Simulation summary

Formula, Symmetry, Theory, Spin polarization P of the electric current (P < 0 for minority spin) [%], "ω_p,min over all directions [eV]", "Maximum directional plasma frequency ω_p,max [eV]", ρ_0λ [10⁻¹⁶ Ω m²], Product of bulk resistivity and mean free path along the most favourable axis [10⁻¹⁶ Ω m²], ρλ along the worst axis [10⁻¹⁶ Ω m²]
Heusler Co2MnSi, -, r2SCAN, 100, 4.86, 4.86, 12.7, 12.7, 12.7
orthorhombic Re3Ni2Ir, Pmma, r2SCAN, 0.00, 2.90, 4.22, 12.9, 9.8, 17.0
Heusler Cu2HfAl, Fm-3m, r2SCAN, 0.00, 5.90, 5.90, 11.8, 11.8, 11.8